DFT results

When Sc2AlN3 (space group I4/mmm) (under uniaxial strain of +3% in the [001] direction) is calculated with DFT-PBEsol (remark: doubtful: the gap is so narrow that the bands may be inverted), the hole mass (harmonic mean over directions) is 0.327 m_e.
We ran DFT-r2SCAN on BeCl2 (space group P3121) (remark: doubtful) and found that its hole mass (harmonic mean over directions) is 4.782 m_e.
We ran DFT-r2SCAN on LiNCO (space group R3m) (remark: doubtful) and found that its hole mass (harmonic mean over directions) is 1.999 m_e.
We ran DFT-PBE on ZnTe (zinc telluride) (-0.5% isotropic strain within the (110) plane) and found that its hole mass (harmonic mean over directions) is 0.195 m_e. Experimentally, unstrained ZnTe (zinc blende, F-43m) has a hole mass of 0.6 m_e (single value).